DFT results

dehydrated amorphous SiO2 with strained, exposed Si sites and 1.4 free OH/nm², P atom (in C4H10O3P; bonded to 3 O and C) of reacted BuPO3H2 (split into C4H10O3P (on Si) and H (on O)), 0.69 nm⁻² coverage; r2SCAN ΔSCF on r2SCAN+rVV10 geometries (remark: its lab check passed, but had no case like this; one small patch, and a learned potential made the glass; the surface is metastable, as it has a lower form; other products may be lower); core-level P 2p3/2 binding energy (from the vacuum level of the adsorbate-free surface, calibrated to one measured line): 139.65 eV
gaseous triethoxyphosphine (P(OEt)3), P atom (bonded to 3 O), free molecule; HSE06 ΔSCF on r2SCAN+rVV10 geometries; core-level P 2p3/2 binding energy (from the vacuum level, calibrated to one measured line): 138.07 eV; core-level P 2p3/2 binding-energy shift (relative to P bonded to 3 H in gaseous PH3): 1.03 eV